[r2SCAN + a Boltzmann size-effect model] MgAlSi (Pnma), averaged over orientations, single crystal with fully diffuse surfaces (remark: not checked against measurements; its bulk resistivity comes from a calculation that missed its lab check): thin-film resistivity at 295 K (5 nm thick) = 40.0 μΩ cm, thin-film resistivity at 295 K (10 nm thick) = 29.4 μΩ cm, thin-film resistivity at 295 K (20 nm thick) = 23.7 μΩ cm, thin-film resistivity at 295 K (50 nm thick) = 20.2 μΩ cm
[rev-vdW-DF2] Ru(acac)2 adsorbed on Ru(0001), acac: acetylacetonate (remark: this method missed its lab check): formation energy (against Ru(s), CH4(g), H2O(g) and H2(g)) = 8.45 eV
[HSE06 on r2SCAN+rVV10 geometries] BiAlO3 in the hexagonal 4H structure, stress-free, space group Cmc21 (remark: not checked against measurements; the 4H hexagonal cell's phonons weren't tested): calculated band gap = 4.38 eV
[r²SCAN] a-InGaZnO4 model prepared by cooling at 3 K/ps, H atom (of a hydroxyl; nearest O at 1.002 and 1.51 Å; its O has In at 2.13 Å (which has 6 O), Zn at 2.29 Å (5 O), In at 2.35 Å (6 O)) at interstitial H (charge -1; as a hydroxyl; nearest metals Ga at 2.4 Å, Zn at 2.6 Å, Ga at 2.6 Å, In at 2.7 Å and In at 2.9 Å) (remark: such values missed their lab check, which had only other elements; a learned potential made the glass; metals trap two of the electrons, and in HSE06 such forms are almost never as stable as charge +1; includes a lasting rearrangement of the glass): quadrupole coupling C_Q of ²H = 0.179 MHz, field-gradient asymmetry η = 0.05
[r2SCAN+rVV10 with HSE06 band edges] 2H-WS2, boron on the tungsten site (B_W) (remark: such peaks were too low in GaN; this method missed its lab check on levels): emission peak if radiative (electron capture at charge 0) = 1.09 eV
[PBEsol on rescaled r2SCAN geometries] W (Im-3m), substrate-free layer, 2.92 nm thick, parallel to the (110) plane, 13 atomic layers, 300 K, current along [001] (remark: not checked against measurements): ballistic conductance per width (Fermi level shifted by -0.2 eV) = 36.9 G₀/nm, ballistic conductance per width (Fermi level shifted by -0.1 eV) = 37.3 G₀/nm, ballistic conductance per width (Fermi level shifted by +0.1 eV) = 42.9 G₀/nm, ballistic conductance per width (Fermi level shifted by +0.2 eV) = 45.8 G₀/nm
[r2SCAN-D4/SMD//B3LYP-D4 with no outer waters] aqueous conversion of [Ba(C6H5O7)(H2O)5]⁻ (distorted dodecahedral, singlet, ligand bound by 1 alcohol OH and 2 carboxyl O, protonated at coordinated alcohol O) to [Ba(C6H5O7)(H2O)6]⁻ (capped square antiprismatic, singlet, ligand bound by 1 alcohol OH and 2 carboxyl O, protonated at coordinated alcohol O), balanced by liquid water; ligand, in any protonation state: citrate (remark: not checked against measurements): standard Gibbs energy change at 25 °C = 18.4 kJ/mol
[PBEsol on r2SCAN+rVV10 geometries] tetragonal KNbO3(001) film (space group P4mm) between two short-circuited MoO2-terminated SrMoO3(001) electrodes, 17 cation planes thick, ending in KO, cubic perovskite SrMoO3 strained to fit the film, abrupt single-domain model (remark: not checked against measurements; sensitive to the k-mesh; carriers spilled into the film in r2SCAN+rVV10, so barriers and fields reflect a pinned band edge, not the interface): out-of-plane electric field in the film (negative if it opposes the polarization) = -1.3 MV/cm
[transition-state theory on optB88-vdW//r2SCAN+rVV10] Cu2O(100) slab with 5.6 bridge-bonded OH per nm² (native Cu oxide model), reaction [C2H5O]* + Ru(tmm)(CO)3 → [C2H5O]Ru(tmm)(CO)2* + CO (Ru(tmm)(CO)3 = tricarbonyl(trimethylenemethane)ruthenium) at a full inhibitor layer of ethanol (bound by EtOH + OH* → C2H5O* + H2O; 5.6 per nm²), 1.43 nm² cell, gas at 10 Pa (remark: not checked against measurements; from a constrained structure, not a true saddle; the final products' energy is unknown; with estimated vibrations): log10 of the net rate per site in s⁻¹, ignoring competing reactions (150 °C) = -43.9, log10 of the net rate per site in s⁻¹, ignoring competing reactions (250 °C) = -35.6, log10 of the net rate per site in s⁻¹, ignoring competing reactions (350 °C) = -30.0
[r²SCAN] Zr2Si (I4/mcm), Si_Zr-V_Zr pair (remark: not checked against measurements; its lowest form is Si vacancy plus 2 × Si on Zr's site; uses lower magnetic states in which it wasn't relaxed): binding energy (positive if they attract) (Si vacancy and 2 × Si on Zr's site) = 1.83 eV
[DD-RSH-CAM] rutile SnO2 (P4_2/mnm), gold on the tin site (Au_Sn): distance from the Au atom to its nearest neighbour, O (charge +1) = 1.99 Å, displacement of the Au atom from the lattice site (charge +1) = 0.00 Å, distance from the Au atom to its nearest neighbour, O (charge 0) = 2.01 Å, displacement of the Au atom from the lattice site (charge 0) = 0.00 Å, distance from the Au atom to its nearest neighbour, O (charge -1) = 2.14 Å, displacement of the Au atom from the lattice site (charge -1) = 0.00 Å
[HSE06 + Boltzmann transport with a constant mean free path] hexagonal Ti5Si3, r2SCAN structure (remark: the same calculation in r2SCAN missed its lab check): apparent carrier density from the size of the mean Hall coefficient at 295 K = 2.00 ×10²² cm⁻³, Hall mobility at 295 K per nm of mean free path = 1.32 cm²/(V s)
[ωB97M-V//ωB97X-D3(BJ)] gas-phase dissociation Rh(hfac)(C2H4)⁻ → Rh(C2H4)⁻ + hfac, hfac: hexafluoroacetylacetonato (remark: not checked against measurements; spin-contaminated): dissociation energy at 0 K = 5.22 eV
[ωB97M-V//ωB97X-D3(BJ)] gas-phase ion-pair formation e⁻ + Sn(NEtMe)4 → Sn(NEtMe)3⁻ + NEtMe⁺ (rearranged) + e⁻ (remark: not checked against measurements): thermochemical threshold energy at 0 K = 5.34 eV
[optB88-vdW//r2SCAN+rVV10] a-Si3N4 with 4.3 NH2/nm² and 4.3 NH/nm², reaction NH2* + BuSH → SBu* + NH3 (BuSH = butanethiol), 1.16 nm² cell (remark: r2SCAN+rVV10 missed its lab check on barriers; its edge-sharing tetrahedra may be unusually reactive; one patch of a glass that a learned potential made; the slab has a lower form): activation barrier (from the adsorbed state) = 1.01 eV, transition-state energy (relative to the separated reactants) = 0.14 eV
[scalar-relativistic Hartree-Fock] an isolated pair of neutral H atoms, lowest electronic state found, head-on collision, by centre-of-mass energy (remark: not checked against measurements): distance of closest approach (at 1 eV) = 0.4125 Å, distance of closest approach (at 3 eV) = 0.374 Å, distance of closest approach (at 10 eV) = 0.2934 Å, distance of closest approach (at 30 eV) = 0.1952 Å, distance of closest approach (at 100 eV) = 0.0971 Å
[transition-state theory on optB88-vdW//r2SCAN+rVV10] bare NiAl(110), reaction [C6H6N]* + MoCl5 → Cl* + [C6H6N]MoCl4 at a full inhibitor layer of aniline (bound by aniline → C6H6N* + ½ H2; 4.3 per nm²), 0.92 nm² cell, gas at 10 Pa (remark: not checked against measurements; a lower path may exist; from a constrained structure, not a true saddle; other bonds change too; the adsorbed precursor is ionized, so this holds only at about one per cell; the top may be a constrained point on the way into the layer; with estimated vibrations): log10 of the net rate per site in s⁻¹, ignoring competing reactions (250 °C) = -12.2, log10 of the net rate per site in s⁻¹, ignoring competing reactions (400 °C) = -9.6, log10 of the net rate per site in s⁻¹, ignoring competing reactions (550 °C) = -7.9
[HSE] cubic CdS (F-43m), indium on the cadmium site (In_Cd) (remark: a further charge may be stable; this method missed its lab check): highest stable charge = 1 e, lowest stable charge = 0.00 e
[HSE06 on r2SCAN geometries] amorphous mixed oxide of indium, gallium and zinc in the atomic proportions 1:1:2, Zn atom (neighbours O at 1.94, 1.96, 2.01 and 2.17 Å; H at 1.83 Å; nearest metal Zn at 2.67 Å; 1.83 Å from the defect) at interstitial H (charge 0; as H on metal; nearest metals Zn at 1.8 Å, Zn at 1.8 Å, Ga at 2.5 Å, Zn at 2.9 Å and Zn at 3.0 Å) (remark: a learned potential made the glass; the structure isn't a minimum in HSE06; this form is never the stable one in HSE06): net s spin on the atom (in its PAW sphere) = -0.013 electrons, net p spin on the atom (in its PAW sphere) = -0.003 electrons, net d spin on the atom (in its PAW sphere) = 0.054 electrons
[binary-encounter-Bethe (BEB) theory on Hartree-Fock orbitals with an ωB97M-V threshold] gaseous MoCl4(NCMe), name: (acetonitrile)tetrachloromolybdenum (remark: not checked against measurements; Hartree-Fock's electronic state may differ from DFT's): peak total electron-impact ionization cross section = 22.5 Å², electron energy at the peak of the ionization cross section = 74 eV
[DD-RSH-CAM] B4C (Cm), interstitial Cr (remark: a lower state may be missing; a charge may not be stable; a further charge may be stable; this method missed its lab check): highest stable charge = 3 e, lowest stable charge = -3 e
[HSE] beta-Ga2O3 (C2/m), Sc on Ga's site, octahedral Ga site, neutral: on-site force constant of Sc (softest direction) = 14.7 eV/Å², on-site force constant of Sc (intermediate direction) = 19.7 eV/Å², on-site force constant of Sc (stiffest direction) = 21.4 eV/Å²
[r2SCAN+rVV10] near-interface Si dangling bond backed by three N, Si3N4 on the polar faces of GaN, 1.0 Å into the amorphous Si3N4 from interface 2, the N face, (000-1), of GaN against Si3N4, total charge 0, reaction: Si-H + HF → Si-F + H2 (remark: one path at one site in one model; not checked against measurements): energy of the initial state relative to the neutral passivated site alone and HF in the gas = -0.74 eV, energy of the transition state relative to the neutral passivated site alone and HF in the gas = 1.22 eV, energy of the final state relative to the neutral passivated site alone and HF in the gas = -0.55 eV, reaction energy from separated reactants to separated products = -1.54 eV
[HSE] rutile TiO2 (P42/mnm), interstitial Co (remark: a lower state may be missing; less sure for a partly filled d or f shell; the host's gap is unsure; this method missed its lab check): transition level above valence band (+4/+3) = 0.68 eV, transition level below conduction band (+4/+3) = 2.73 eV, transition level above valence band (+3/+2) = 2.10 eV, transition level below conduction band (+3/+2) = 1.31 eV, transition level above valence band (+2/+1) = 3.10 eV, transition level below conduction band (+2/+1) = 0.31 eV